Within RPA@r2SCAN, vanadium monophosphide (#187) is found to have an energy relative to the NiAs-type phase of 21.83 meV per atom.